{"compound": "AlHfC2", "space_group": "P4/mmm, #123", "method": "r²SCAN", "lowest optical phonon at the zone centre (negative if imaginary) [cm⁻¹]": 190.5}
{"compound": "CsMgRbF4", "space_group": "I4mm, #107", "method": "r2SCAN+D3(BJ)", "lowest optical phonon at the zone centre (negative if imaginary) [cm⁻¹]": 74.36, "mean electronic relative permittivity": 2.210, "long-wavelength refractive index (mean over directions)": 1.487, "birefringence (extraordinary less ordinary index)": -0.010}
{"compound": "Pd2Fe2Cr", "space_group": "I4/mmm, #139", "method": "PET-OMat-S (machine-learned potential)", "lowest optical phonon at the zone centre (negative if imaginary) [cm⁻¹]": 89.00}
{"compound": "wolframite-type VInO4", "space_group": "P2/c, #13", "system": "+3% biaxial strain parallel to (001)", "method": "r²SCAN", "lowest optical phonon at the zone centre (negative if imaginary) [cm⁻¹]": 79.30, "mean electronic relative permittivity": 6.059, "long-wavelength refractive index (mean over directions)": 2.461}
{"compound": "YPdHgGe2", "space_group": "I-4m2", "method": "r²SCAN", "lowest optical phonon at the zone centre (negative if imaginary) [cm⁻¹]": 44.70}
{"compound": "PdCaBa", "space_group": "P21/m, #11", "method": "r²SCAN", "lowest optical phonon at the zone centre (negative if imaginary) [cm⁻¹]": 56.59}
{"compound": "Ru2Al3", "space_group": "I4/mmm", "system": "-1.5% biaxial strain in the (110) plane", "method": "PBEsol", "lowest optical phonon at the zone centre (negative if imaginary) [cm⁻¹]": 142.7}
{"compound": "TiS3", "space_group": "Cmcm, #63", "system": "(010)-plane biaxial strain: +1.5%, cell clamped out of plane", "method": "PET-MAD-S 1.6+D3(BJ) (machine-learned potential)", "lowest optical phonon at the zone centre (negative if imaginary) [cm⁻¹]": 69.65}
{"compound": "PtNb2", "space_group": "I4/mcm, #140", "method": "HSE06", "lowest optical phonon at the zone centre (negative if imaginary) [cm⁻¹]": 99.18}
{"compound": "HgCd2Se2Te", "space_group": "P3m1, #156", "method": "PET-MAD-S 1.6 (machine-learned potential)", "lowest optical phonon at the zone centre (negative if imaginary) [cm⁻¹]": 23.47, "mean lattice thermal conductivity at 300 K [W/(m K)]": 1.111, "lattice thermal conductivity across the c axis at 300 K [W/(m K)]": 1.247, "lattice thermal conductivity along the c axis at 300 K [W/(m K)]": 0.840, "mean lattice thermal conductivity at 300 K with a single isotope of each element [W/(m K)]": 1.117}
{"compound": "V3TiO6", "space_group": "R3, #146", "method": "MACE-MPA-0 (machine-learned potential)", "lowest optical phonon at the zone centre (negative if imaginary) [cm⁻¹]": 172.9}
{"compound": "ZnNa2GeSeS3", "space_group": "Cm, #8", "system": "at the lattice parameters of Na2ZnSnSeS3", "method": "PBEsol", "lowest optical phonon at the zone centre (negative if imaginary) [cm⁻¹]": 68.38}